{"compound": "c-indium oxide", "system": "Al–C defect pair (Al_In–C_O), C1 geometry, q = +4", "method": "DFT-r2SCAN", "remark": "further local modes may be missing", "mean distance from C to 2 O neighbours (for the defect's C) [Å]": 1.280, "mean distance from Al to 3 O neighbours (for the defect's Al) [Å]": 1.767, "net spin moment [μB]": 0}
{"compound": "ordered Hf0.5Zr0.5O2", "space_group": "No. 7", "system": "C–Mg defect pair (C_O–Mg_Hf), polar orthorhombic phase, alternating Hf and Zr (001) planes, +2 charge state, 3-fold coordinated O site, C1 symmetry", "method": "RPBE at r2SCAN's lattice", "mean distance from C to 2 O neighbours (for the defect's C) [Å]": 1.320}